crystal & method & remark & permeation barrier across the sheet, referenced to the lowest-energy site [eV] \\
\hline
one Mo atom on free-standing monolayer GaS with one S vacancy in the upper face & rev-vdW-DF2 on r2SCAN+rVV10 geometries & not checked against measurements; assumes that the spin changes freely & 4.16 \\
one Y atom on free-standing pristine monolayer GaS & r2SCAN+rVV10 & not checked against measurements; assumes that the spin changes freely; a lower state that displaces an atom of the sheet isn't counted & 1.60 \\
one iridium atom on free-standing graphene with a double vacancy whose 4 edge atoms are replaced by oxygen & r2SCAN+rVV10 & not checked against measurements; a lower state that displaces an atom of the sheet isn't counted & 1.89 \\
one Ir atom on free-standing pristine monolayer 1H-MoTe2 & rev-vdW-DF2 on r2SCAN+rVV10 geometries & not checked against measurements & 2.13 \\
Nb/1H-MoSe$_2$ free-standing monolayer with a four-Se vacancy cluster made of two adjacent empty columns (one Nb atom) & r2SCAN+rVV10 & not checked against measurements; leaving the opening costs more & 0.86 \\
Sn adatom on a free-standing InSe monolayer containing a single top-layer Se vacancy & HSE06+rVV10 on r2SCAN+rVV10 geometries & not checked against measurements; assumes that the spin changes freely & 2.92 \\
single Y atom on freestanding pristine monolayer 1H-MoTe$_2$ & rev-vdW-DF2 on r2SCAN+rVV10 geometries & not checked against measurements; assumes that the spin changes freely & 2.22 \\
single platinum adatom on suspended monolayer GaS without defects & RPBE on r2SCAN+rVV10 geometries & not checked against measurements & 2.60 \\
Al single atom + V_S(top) + V_S(bottom), nearest pair, in free-standing 1T-SnS$_2$ monolayer & rev-vdW-DF2 on r2SCAN+rVV10 geometries & not checked against measurements & 1.82 \\
one Zr atom on free-standing monolayer 1T-SnS2 with one S vacancy in the upper face & RPBE on r2SCAN+rVV10 geometries & not checked against measurements; may not be converged; the highest hop lies on one face, not in the crossing; a lower state that displaces an atom of the sheet isn't counted & 3.04 \\
one W atom on free-standing monolayer 1H-WSe2 with a vacancy of one W and three of its Se neighbours (cut from the upper face) & rev-vdW-DF2 on r2SCAN+rVV10 geometries & not checked against measurements; leaving the opening costs more & 1.47 \\
Y adatom on suspended graphene with a V$_4$ vacancy (a C atom plus its three nearest neighbours) & RPBE on r2SCAN+rVV10 geometries & not checked against measurements; leaving the opening costs more & 0.61 \\
Cd atom adsorbed on divacancy-defective free-standing graphene & RPBE on r2SCAN+rVV10 geometries & not checked against measurements & 1.40 \\
isolated W atom on defective free-standing ML 1H-NbS$_2$ (one V_S, upper S sublayer) & RPBE on rev-vdW-DF2 geometries & not checked against measurements; a lower state that displaces an atom of the sheet isn't counted & 1.18 \\
lone Ta atom on a substrate-free pristine 1T-TiS$_2$ single layer & r2SCAN+rVV10 & not checked against measurements; a lower state that displaces an atom of the sheet isn't counted & 1.81 \\
one Cr atom on free-standing pristine monolayer 1T-PtSe2 & r2SCAN+rVV10 & not checked against measurements; may not be converged; assumes that the spin changes freely & 1.45 \\
Hf single atom + V_S(top) in free-standing 1T-PtS$_2$ monolayer & r2SCAN+rVV10 & not checked against measurements; assumes that the spin changes freely; a lower state that displaces an atom of the sheet isn't counted; a site away from the opening is lower & 3.63 \\
lone Cr atom on a substrate-free pristine 1T-PtS$_2$ single layer & RPBE on r2SCAN+rVV10 geometries & not checked against measurements; assumes that the spin changes freely & 2.51 \\
one Rh atom on free-standing monolayer InSe with one Se vacancy in the upper face & rev-vdW-DF2 on r2SCAN+rVV10 geometries & not checked against measurements & 2.97 \\
single Mn atom on freestanding monolayer 1H-WSe$_2$ with a V_W defect & rev-vdW-DF2 on r2SCAN+rVV10 geometries & not checked against measurements; leaving the opening costs more & 0.22 \\
single W atom on freestanding pristine monolayer 1H-MoSe$_2$ & RPBE on r2SCAN+rVV10 geometries & not checked against measurements; the top is a crossing of two electronic states; assumes that the spin changes freely; a lower state that displaces an atom of the sheet isn't counted & 1.55 \\
Ru adatom on a free-standing GaS monolayer containing a single top-layer S vacancy & rev-vdW-DF2 on r2SCAN+rVV10 geometries & not checked against measurements; the highest hop lies on one face, not in the crossing; leaving the opening costs more & 5.09 \\
single Co atom on freestanding pristine monolayer 1H-MoTe$_2$ & rev-vdW-DF2 on r2SCAN+rVV10 geometries & not checked against measurements & 2.24 \\
Rh adatom on a free-standing GaS monolayer containing a single top-layer S vacancy & r2SCAN+rVV10 & not checked against measurements; leaving the opening costs more & 4.12 \\